Crystal; System; Method; Remark; log10(net TOF / s⁻¹) at 150 °C, without competing reactions; log10(net TOF / s⁻¹) at 250 °C, without competing reactions; log10(net TOF / s⁻¹) at 350 °C, without competing reactions
a-SiO₂ with a surface OH coverage of 4.1 per nm²; "reaction Ru(tmm)(CO)3 → Ru(tmm)(CO)2* + CO (Ru(tmm)(CO)3 = tricarbonyl(trimethylenemethane)ruthenium) at a full inhibitor layer of tris(dimethylamino)(methyl)silane (bound by SiMe(NMe2)3 + H* → SiC5H15N2* + C2H7N; 1.4 per nm²), 1.45 nm² periodic slab, gas held at 10 Pa"; transition-state theory on ωB97M-V//r2SCAN+rVV10; "not checked against measurements; one patch of a glass that a learned potential made; the slab has a lower form; with estimated vibrations"; -14.1; -11.8; -10.1
clean (0001) facet of Ru; "reaction HfCp(NMe2)3 → Hf(C5H5)(NMe2)2* + NMe2* (HfCp(NMe2)3 = (cyclopentadienyl)tris(dimethylamido)hafnium) at a full inhibitor layer of hexanethiol (bound by HexSH → C6H13S* + ½ H2; 5.7 per nm²), less one molecule per cell,, 1.57 nm² periodic slab, gas held at 10 Pa"; transition-state theory on optB88-vdW//r2SCAN+rVV10; "not checked against measurements; a structure isn't fully relaxed; from a constrained structure, not a true saddle; the final products' energy is unknown; the inhibitors move aside, over an unknown barrier; with estimated vibrations"; -61.7; -51.3; -44.1
amorphous HfO2 with 6.7 OH per nm²; "reaction O-H* + HfCp(NMe2)3 → O-Hf(C5H5)(NMe2)2* + HNMe2 (HfCp(NMe2)3 = (cyclopentadienyl)tris(dimethylamido)hafnium) at a full inhibitor layer of 3-hexyne (bound by hexyne + H* → C6H11*; 2.5 per nm²), less one molecule per cell,, 1.19 nm² cell, gas at 10 Pa"; transition-state theory on HSE06-D3(BJ)//r2SCAN+rVV10; "not checked against measurements; a spectator ligand has slipped on or left its metal; includes a rearrangement of the surface; one patch of a glass that a learned potential made; with estimated vibrations"; 1.4; 0.4; -0.5
a-Si₃N₄ slab terminated by NH₂ (4.3 nm⁻²) and NH (4.3 nm⁻²); "reaction N-H* + Hf(NMe2)4 → N-Hf(NMe2)3* + HNMe2 (Hf(NMe2)4 = tetrakis(dimethylamido)hafnium) at a full inhibitor layer of hexafluoroacetylacetone (enol) (bound by Hhfac + NH2* → C5HO2F6* + NH3; 1.7 per nm²), 1.16 nm² periodic slab, gas held at 10 Pa"; transition-state theory on HSE06-D3(BJ)//r2SCAN+rVV10; "not checked against measurements; its edge-sharing tetrahedra may be unusually reactive; one patch of a glass that a learned potential made; the slab has a lower form; with estimated vibrations"; -26.0; -22.3; -19.8